First-principles data

Formula, Symmetry, System, Functional, Remark, Result
rhombohedral Mg2 P2 Se6, "R3̄, no. 148", Vac_P, r2SCAN+rVV10 with HSE06 band edges, -, full width at half maximum of the emission band at 300 K for hole capture at charge 0 0.40 eV
monoclinic Ba1 O8 P2 Si1, "C2/m, no. 12", Vac_Si, r2SCAN with HSE06 band edges, further charges may be stable, emission FWHM at 300 K for electron capture in charge state -3 0.94 eV